HSE gives Mg₂Y₂CuAu₃ (I4mm) (remark: without LO-TO splitting) an ω_max(Γ) of 234 cm-1. GGA-PBEsol gives vacancy-ordered double perovskite cesium hexabromostannate (remark: without LO-TO splitting) an ω_max(Γ) of 207 cm-1. In experiments on it, the highest zone-centre phonon is 222 cm⁻¹ (298 K, nu3 (t1u) mode).